Computed values

Within r2SCAN meta-GGA, an AlHg₂KTe₄(1 5 0) slab in C222₁ is found to have an E_surf of 0.22 J m⁻².